When Ag4Ba3Sn8 in C2/m, monoclinic is calculated with DFT-r2SCAN, the Sn 5p electron count per atom (filled states) is 3.0 and the centre of gravity of the occupied Sn 5p states with respect to the Fermi energy is -2.78 eV.
When CaMg4Y3 in P4/mmm, tetragonal is calculated with DFT-r2SCAN, the ρ × λ (worst axis) is 23.2 ×10⁻¹⁶ Ω m² and the transport spin polarization P_t is 12 %.